Computed values

DFT (r2SCAN) gives MgRhSc (No. 62) a Re ε_r at 633 nm wavelength of -4.7 and an Im(ε) at 633 nm of 21.
DFT (r2SCAN) gives Hf2Ru5GaSi2 (P4/mbm) a Re ε_r at 633 nm wavelength of 14 and an Im(ε) at 633 nm of 20.
DFT (r2SCAN) gives AlPTa4 (No. 124) a Re ε_r at 633 nm wavelength of 6.1 and an Im(ε) at 633 nm of 26.
DFT (r2SCAN) gives BaIr3Si2 (No. 191) a Re ε_r at 633 nm wavelength of -2.6 and an Im(ε) at 633 nm of 12.
DFT (r2SCAN) gives CaLaAg4 (F-43m) a Re ε_r at 633 nm wavelength of -9.7 and an Im(ε) at 633 nm of 11.
r2SCAN+rVV10 predicts that BaSbSn (No. 129) has a Re ε_r at 633 nm wavelength of 2.9 and an Im(ε) at 633 nm of 8.8.
DFT (r2SCAN) predicts that FPuS (No. 129) has a Re ε_r at 633 nm wavelength of 5.8 and an Im(ε) at 633 nm of 1.2.
DFT (r2SCAN) predicts that CuPt4Zn5 (No. 123) has a Re ε_r at 633 nm wavelength of -9.8 and an Im(ε) at 633 nm of 14.
DFT (r2SCAN) predicts that AuMg4Pt2Rh (No. 166) has a Re ε_r at 633 nm wavelength of -9.1 and an Im(ε) at 633 nm of 15.
r2SCAN+rVV10 gives S2Se3Y4 (No. 12) a Re ε_r at 633 nm wavelength of 0.88 and an Im(ε) at 633 nm of 1.0.
DFT (r2SCAN) predicts that Cr2MoV (No. 216) has a Re ε_r at 633 nm wavelength of 17 and an Im(ε) at 633 nm of 37.
DFT (r2SCAN) gives Co3RhSc2 (No. 194) a Re ε_r at 633 nm wavelength of 2.8 and an Im(ε) at 633 nm of 24.
DFT (r2SCAN) gives AlGePt6 (No. 123) a Re ε_r at 633 nm wavelength of 12 and an Im(ε) at 633 nm of 41.
DFT (r2SCAN) predicts that Pd12SnBi3 (P4/mmm) has a Re ε_r at 633 nm wavelength of -8.1 and an Im(ε) at 633 nm of 36.
DFT (r2SCAN) gives Mg3Bi (P63/mmc) a Re ε_r at 633 nm wavelength of -11 and an Im(ε) at 633 nm of 18.
DFT (r2SCAN) gives Al4Ca2GaZn3 (No. 115) a Re ε_r at 633 nm wavelength of 4.2 and an Im(ε) at 633 nm of 27.
DFT (r2SCAN) predicts that InNi2Sc3 (No. 123) has a Re ε_r at 633 nm wavelength of 2.3 and an Im(ε) at 633 nm of 11.
DFT (r2SCAN) predicts that N2SbTh2 (No. 139) has a Re ε_r at 633 nm wavelength of 5.4 and an Im(ε) at 633 nm of 1.3.
DFT (r2SCAN) gives B4LuRu (No. 55) a Re ε_r at 633 nm wavelength of 9.5 and an Im(ε) at 633 nm of 15.
DFT (r2SCAN) predicts that PtGe (P63/mmc) has a Re ε_r at 633 nm wavelength of -9.9 and an Im(ε) at 633 nm of 16.
DFT (r2SCAN) gives B2CNi2Sc (No. 139) a Re ε_r at 633 nm wavelength of 1.4 and an Im(ε) at 633 nm of 18.
DFT (r2SCAN) gives Ag8SnZn2 (No. 10) a Re ε_r at 633 nm wavelength of -17 and an Im(ε) at 633 nm of 15.
DFT (r2SCAN) predicts that C14 Laves phase Re2Y has a Re ε_r at 633 nm wavelength of -8.4 and an Im(ε) at 633 nm of 28.
DFT (r2SCAN) predicts that Mg2Pd6Te (P-62m) has a Re ε_r at 633 nm wavelength of -10 and an Im(ε) at 633 nm of 19.